r²SCAN run on trigonal kalsilite (KAlSiO4) finished: density ρ = 2.61 g cm⁻³; vs lab value: KAlSiO4 (kaliophilite, orthorhombic): density 2.6 g/cm³
r²SCAN run on TaFe4In [No. 216] finished: real relative permittivity (n² − k²) at 633 nm = 2.7, imaginary permittivity ε″ at 633 nm = 22